Simulation summary

Calculations on Ag2LiPb in Fm-3m with DFT (r2SCAN) yield a formation energy of -0.12 eV atom⁻¹.
Calculations on Ba2O6PbTi in Amm2 with MACE-MPA-0 (machine-learned potential) yield an atomic volume of 15.3 Å³/atom.
Calculations on Cu with DFT-PBEsol yield a mass density of 9.371 g/cm3, a ⟨d_NN⟩ of 2.516 Å, a lattice constant a of 3.558 Å and an average of the 12 shortest interatomic distances from the Cu site of 2.516 Å. In the lab, it shows a density of 8.94 g/cm³ (ccp, 293 K) and a = 3.61 Å (fcc, 298 K).
Calculations on O8Ru3Ta in Cmmm with MACE-MPA-0 (machine-learned potential) yield a lowest optical phonon frequency at Γ (imaginary shown as negative) of 83.61 cm^-1.
Calculations on a 2D form of InScSeTe2 with DFT-PBE yield an IP of 5.18 eV.
With DFT-PBE, we obtain for CNi2V3W in Fd-3m a largest atomic spin magnetic moment of 0.000 μB.
With DFT-PBEsol, we obtain for La2YAlO6 in R-3 a calculated electronic band gap of 4.34 eV.
With DFT (LDA), we obtain for SnC7 in Cm a calculated electronic band gap of 0.00 eV.
Calculations on Ag3Sb in Pmmn ((010) biaxial strain, ε = +3%) with DFT-PBEsol yield a distance from Sb to its farthest first-shell neighbor of 3.106 Å and a strain along the (010) plane normal of -2.884 %.
With DFT-PBE, we obtain for AlCHfNb in P-3m1 (P-3m1 ordered phase, 0% dissimilar pairs) an atomic volume of 15.7 Å³/atom.
Calculations on Br2CsFPb in P4/mmm with DFT-PBE yield an electron effective mass of 0.26 m_e.
With SevenNet-0+D3(BJ) (machine-learned potential), we obtain for HfWO5 in Pmn21 (-1.5% uniaxial strain along [100], other dimensions held) an E_strained − E_unstrained of 3.226 meV atom⁻¹ and a stress along the uniaxial loading direction (positive for tension) of -4.849 GPa.
With DFT-PBE, we obtain for Al2As2GaP in Cm ((001) biaxial strain, ε = -1.5%) an orientationally averaged effective hole mass (harmonic average) of 0.224 m_e, an E_strained − E_unstrained of 4.424 meV atom⁻¹ and an avg. in-plane stress (+ = tension) of -2.071 GPa.
With DFT (LDA), we obtain for Ce3Hg in I4/mmm a net spin moment of 0.00 μB per atom.
With SevenNet-l3i5 (machine-learned potential), we obtain for wurtzite BeTe in P63mc (-1.2% biaxial strain in the (0001) plane) an E_strained − E_unstrained of 2.401 meV atom⁻¹ and an avg. in-plane stress (+ = tension) of -1.432 GPa.
With PET-MAD-S 1.6 (machine-learned potential), we obtain for GeN8Si2Sn3 in Pm ((001) biaxial strain, ε = -1.2%) an atomic volume of 13.2 Å³/atom.